First-principles data

crystal; symmetry; theory; remark; result
Tl2Bi2NpS6; C2/m; r2SCAN+rVV10 shifted to the HSE06 gap; -; "calculated blueshift of the absorption onset from the bandgap 0.20 eV; lowest photon energy with direct absorption coefficient α_dir ≥ 10 μm⁻¹ 3.33 eV; direct-transition absorption coefficient α(589 nm) 0.00 per μm; theoretical maximum power conversion efficiency of a 0.5 μm thick solar cell from direct absorption 13.3 %"
CoP2; P21/c; r2SCAN shifted to the HSE06 gap; -; "calculated blueshift of the absorption onset from the bandgap 0.42 eV; lowest photon energy with direct absorption coefficient α_dir ≥ 10 μm⁻¹ 1.38 eV; direct-transition absorption coefficient α(589 nm) 25 per μm; theoretical maximum power conversion efficiency of a 0.5 μm thick solar cell from direct absorption 18.2 %"
FeAs₄; C222₁, no. 20; r2SCAN shifted to the HSE06 gap; -; "calculated blueshift of the absorption onset from the bandgap 0.15 eV; lowest photon energy with direct absorption coefficient α_dir ≥ 10 μm⁻¹ 1.99 eV; direct-transition absorption coefficient α(589 nm) 26 per μm; theoretical maximum power conversion efficiency of a 0.5 μm thick solar cell from direct absorption 25.8 %"
Tl₃ErBi₂Se₆; C2/m, no. 12; r2SCAN+rVV10 shifted to the HSE06 gap; 4f levels left out; "calculated blueshift of the absorption onset from the bandgap 0.68 eV; lowest photon energy with direct absorption coefficient α_dir ≥ 10 μm⁻¹ 2.23 eV; direct-transition absorption coefficient α(589 nm) 7.4 per μm; theoretical maximum power conversion efficiency of a 0.5 μm thick solar cell from direct absorption 14.6 %"
Sn₂TeI₂; R3̄m, no. 166; r2SCAN+rVV10 shifted to the HSE06 gap; -; "calculated blueshift of the absorption onset from the bandgap 0.39 eV; lowest photon energy with direct absorption coefficient α_dir ≥ 10 μm⁻¹ 1.96 eV; direct-transition absorption coefficient α(589 nm) 15 per μm; theoretical maximum power conversion efficiency of a 0.5 μm thick solar cell from direct absorption 24.3 %"
RbHgNpTe₃; Cmcm, no. 63; r2SCAN+rVV10 shifted to the HSE06 gap; -; "calculated blueshift of the absorption onset from the bandgap 0.65 eV; lowest photon energy with direct absorption coefficient α_dir ≥ 10 μm⁻¹ 2.06 eV"
T′-Nd2CuO4; I4/mmm; r2SCAN shifted to the HSE06 gap; 4f levels left out; "calculated blueshift of the absorption onset from the bandgap 0.78 eV; lowest photon energy with direct absorption coefficient α_dir ≥ 10 μm⁻¹ 3.16 eV; direct-transition absorption coefficient α(589 nm) 0.00 per μm; theoretical maximum power conversion efficiency of a 0.5 μm thick solar cell from direct absorption 2.5 %"
ScNbNi₂Sn₂; Pmn2₁, no. 31; r2SCAN shifted to the HSE06 gap; -; "calculated blueshift of the absorption onset from the bandgap 0.56 eV; lowest photon energy with direct absorption coefficient α_dir ≥ 10 μm⁻¹ 1.32 eV; direct-transition absorption coefficient α(589 nm) 52 per μm; theoretical maximum power conversion efficiency of a 0.5 μm thick solar cell from direct absorption 10.8 %"
Ca₂PbSe₃; Immm, no. 71; r2SCAN+rVV10 shifted to the HSE06 gap; -; "calculated blueshift of the absorption onset from the bandgap 0.04 eV; lowest photon energy with direct absorption coefficient α_dir ≥ 10 μm⁻¹ 2.63 eV; direct-transition absorption coefficient α(589 nm) 0.00 per μm; theoretical maximum power conversion efficiency of a 0.5 μm thick solar cell from direct absorption 11.6 %"
Rb2Cu2CdCl6; C2/m; r2SCAN+rVV10 shifted to the HSE06 gap; -; "calculated blueshift of the absorption onset from the bandgap 0.23 eV; lowest photon energy with direct absorption coefficient α_dir ≥ 10 μm⁻¹ 4.14 eV; direct-transition absorption coefficient α(589 nm) 0.00 per μm; theoretical maximum power conversion efficiency of a 0.5 μm thick solar cell from direct absorption 5.3 %"
YInTe₃; Ama2, no. 40; r2SCAN+rVV10 shifted to the HSE06 gap; -; "calculated blueshift of the absorption onset from the bandgap 0.46 eV; lowest photon energy with direct absorption coefficient α_dir ≥ 10 μm⁻¹ 2.39 eV; direct-transition absorption coefficient α(589 nm) 4.1 per μm; theoretical maximum power conversion efficiency of a 0.5 μm thick solar cell from direct absorption 20.1 %"
Cu₂TiS₃; Cmc2₁, no. 36; r2SCAN shifted to the HSE06 gap; -; "calculated blueshift of the absorption onset from the bandgap 0.16 eV; lowest photon energy with direct absorption coefficient α_dir ≥ 10 μm⁻¹ 2.02 eV; direct-transition absorption coefficient α(589 nm) 21 per μm; theoretical maximum power conversion efficiency of a 0.5 μm thick solar cell from direct absorption 25.4 %"
BaHo₂S₄; Pnma, no. 62; r2SCAN+rVV10 shifted to the HSE06 gap; 4f levels left out; "calculated blueshift of the absorption onset from the bandgap 0.83 eV; lowest photon energy with direct absorption coefficient α_dir ≥ 10 μm⁻¹ 4.03 eV; direct-transition absorption coefficient α(589 nm) 0.00 per μm; theoretical maximum power conversion efficiency of a 0.5 μm thick solar cell from direct absorption 2.2 %"
Rb₂TiVS₄; Fddd, no. 70; r2SCAN+rVV10 shifted to the HSE06 gap; -; "calculated blueshift of the absorption onset from the bandgap 0.16 eV; lowest photon energy with direct absorption coefficient α_dir ≥ 10 μm⁻¹ 2.52 eV; direct-transition absorption coefficient α(589 nm) 3.2 per μm; theoretical maximum power conversion efficiency of a 0.5 μm thick solar cell from direct absorption 22.5 %"
TlSO₂Br; Pmmn, no. 59; r2SCAN+rVV10 shifted to the HSE06 gap; -; "calculated blueshift of the absorption onset from the bandgap 0.03 eV; lowest photon energy with direct absorption coefficient α_dir ≥ 10 μm⁻¹ 2.68 eV; direct-transition absorption coefficient α(589 nm) 0.00 per μm; theoretical maximum power conversion efficiency of a 0.5 μm thick solar cell from direct absorption 9.1 %"
NdHoCl₃; C2/m, no. 12; r2SCAN+rVV10 shifted to the HSE06 gap; 4f levels left out; "calculated blueshift of the absorption onset from the bandgap 0.13 eV; lowest photon energy with direct absorption coefficient α_dir ≥ 10 μm⁻¹ 1.42 eV; direct-transition absorption coefficient α(589 nm) 36 per μm; theoretical maximum power conversion efficiency of a 0.5 μm thick solar cell from direct absorption 28.6 %"
CaY₂S₄; Pnma, no. 62; r2SCAN shifted to the HSE06 gap; -; "calculated blueshift of the absorption onset from the bandgap 0.66 eV; lowest photon energy with direct absorption coefficient α_dir ≥ 10 μm⁻¹ 3.96 eV; direct-transition absorption coefficient α(589 nm) 0.00 per μm; theoretical maximum power conversion efficiency of a 0.5 μm thick solar cell from direct absorption 2.4 %"
CsLuFeO₃; Cmcm, no. 63; r2SCAN+U shifted to the HSE06 gap; -; "calculated blueshift of the absorption onset from the bandgap 0.25 eV; lowest photon energy with direct absorption coefficient α_dir ≥ 10 μm⁻¹ 3.87 eV; direct-transition absorption coefficient α(589 nm) 0.00 per μm; theoretical maximum power conversion efficiency of a 0.5 μm thick solar cell from direct absorption 6.6 %"
AlC₃NS₂Cl₅; P1̄, no. 2; r2SCAN+rVV10 shifted to the HSE06 gap; -; "calculated blueshift of the absorption onset from the bandgap 0.00 eV; lowest photon energy with direct absorption coefficient α_dir ≥ 10 μm⁻¹ 1.48 eV; direct-transition absorption coefficient α(589 nm) 0.00 per μm; theoretical maximum power conversion efficiency of a 0.5 μm thick solar cell from direct absorption 25.9 %"
Ca2Fe2Si5O14(OH); P-1; r2SCAN+U shifted to the HSE06 gap; -; "calculated blueshift of the absorption onset from the bandgap 0.01 eV; lowest photon energy with direct absorption coefficient α_dir ≥ 10 μm⁻¹ 4.85 eV; direct-transition absorption coefficient α(589 nm) 0.00 per μm; theoretical maximum power conversion efficiency of a 0.5 μm thick solar cell from direct absorption 5.7 %"
KUI₂Br₈; P1̄, no. 2; r2SCAN+rVV10 shifted to the HSE06 gap; -; "calculated blueshift of the absorption onset from the bandgap 0.04 eV; lowest photon energy with direct absorption coefficient α_dir ≥ 10 μm⁻¹ 3.03 eV; direct-transition absorption coefficient α(589 nm) 3.0 per μm; theoretical maximum power conversion efficiency of a 0.5 μm thick solar cell from direct absorption 20.7 %"
nickel trifluoride; R3̄, no. 148; r2SCAN+U shifted to the HSE06 gap; -; "calculated blueshift of the absorption onset from the bandgap 0.33 eV; lowest photon energy with direct absorption coefficient α_dir ≥ 10 μm⁻¹ 2.82 eV; direct-transition absorption coefficient α(589 nm) 0.00 per μm; theoretical maximum power conversion efficiency of a 0.5 μm thick solar cell from direct absorption 6.4 %"
Ca₂CuCoN₂; Pmmm, no. 47; r2SCAN shifted to the HSE06 gap; -; "calculated blueshift of the absorption onset from the bandgap 0.00 eV; lowest photon energy with direct absorption coefficient α_dir ≥ 10 μm⁻¹ 1.48 eV; theoretical maximum power conversion efficiency of a 0.5 μm thick solar cell from direct absorption 32.7 %"
antimony oxysulfide; P4/nmm, no. 129; r2SCAN+rVV10 shifted to the HSE06 gap; -; "calculated blueshift of the absorption onset from the bandgap 0.00 eV; lowest photon energy with direct absorption coefficient α_dir ≥ 10 μm⁻¹ 0.52 eV; direct-transition absorption coefficient α(589 nm) 63 per μm; theoretical maximum power conversion efficiency of a 0.5 μm thick solar cell from direct absorption 13.0 %"